Computed values

DFT (r2SCAN) predicts that the (010) surface of Sc3Se in Cmcm (ending in Se over 2 Sc) has a direction-averaged surface stress (tensile positive) of 0.2 N/m.
DFT (r2SCAN) gives a Ni2TiSn(110) slab in Fm-3m, no. 225 (terminated by Ni2TiSn over Ni2TiSn) a direction-averaged surface stress (tensile positive) of 3.3 N/m.